First-principles data

According to HSE06 on r2SCAN geometries, Si3Ge (P-4m2) with a substitutional B concentration of 3.8×10²⁰/cm³ (3.12% of Ge lattice sites) (atomically ordered alloy, neutral dopants on a regular lattice, r2SCAN cell of the dopant-free crystal, SOC off) (remark: not checked against measurements) has a Fermi energy measured down from the top of the valence band in the dopant-free host with as many holes and a uniform neutralizing background of 0.186 eV.

At the r²SCAN level, Ge (Fd-3m) substitutionally doped with 1.4×10²¹ cm⁻³ Tl (3.12 at.%) (non-SOC calculation, ordered array of neutral impurities, host at its undoped r2SCAN lattice constants, conduction band edge defined at L) (remark: not checked against measurements) shows a Fermi energy measured down from the top of the valence band in the dopant-free host with as many holes and a uniform neutralizing background of 0.492 eV.

According to r²SCAN, bulk GaAs (F-43m) in which 3.7% of the gallium sites are occupied by magnesium (impurity density 8.1×10²⁰ cm⁻³) (non-SOC calculation, ordered array of neutral impurities, host at its undoped r2SCAN lattice constants) (remark: not checked against measurements) has a Fermi level position below the valence band maximum of 0.234 eV and a depth of the Fermi level below the CBM of 1.162 eV.

According to TASK on r2SCAN geometries, Si3Ge (P-4m2) with a substitutional Al concentration of 3.8×10²⁰/cm³ (1.04% of Si lattice sites) (ordered alloy, periodic array of neutral dopants, site beside 2 Si and 2 Ge, at the undoped r2SCAN lattice, site symmetry mm2, no spin-orbit coupling) (remark: not checked against measurements; another form is close in energy, and other methods may prefer it) has a Fermi level position below the valence band maximum of 0.200 eV and a depth of the Fermi level below the CBM of 0.910 eV.

According to TASK on r2SCAN+rVV10 geometries, 2H-MoS2 (P63/mmc) with V on 4.17% of the Mo sites (7.7×10²⁰ cm⁻³) (bulk layered crystal, periodic array of neutral dopants, at the undoped r2SCAN+rVV10 lattice, no spin-orbit coupling) (remark: not checked against measurements) has a distance of the Fermi level below the top of the valence band when as many holes are added to the undoped host's rigid bands of 0.400 eV and a DOS(EF) of the pristine host under equivalent rigid-band hole doping of 3.2e+21 per eV per cm³.

According to TASK on r2SCAN geometries, germanium (space group Fd-3m) substitutionally doped with indium to 2.0×10²⁰ atoms/cm³ (0.463 atomic percent) (non-SOC calculation, ordered array of neutral impurities, host at its undoped r2SCAN lattice constants, conduction band edge defined at L) (remark: not checked against measurements) has a Fermi energy measured down from the top of the valence band in the dopant-free host with as many holes and a uniform neutralizing background of 0.169 eV.

According to TASK on r2SCAN geometries, Si (Fd-3m) with Al on 0.463% of the Si sites (2.3×10²⁰ cm⁻³) (periodic array of neutral dopants, at the undoped r2SCAN lattice, no spin-orbit coupling) (remark: not checked against measurements) has a distance of the Fermi level below the top of the valence band when as many holes are added to the undoped host's rigid bands of 0.133 eV and a DOS(EF) of the pristine host under equivalent rigid-band hole doping of 2.7e+21 per eV per cm³.

According to r²SCAN, 3C-SiC (space group F-43m) doped with 1.5×10²¹ cm⁻³ B occupying 3.12% of the Si sites (non-SOC calculation, ordered array of neutral impurities, host at its undoped r2SCAN lattice constants) (remark: not checked against measurements) has a distance of the Fermi level below the top of the valence band when as many holes are added to the undoped host's rigid bands of 0.159 eV and a DOS(EF) of the pristine host under equivalent rigid-band hole doping of 1.3e+22 per eV per cm³.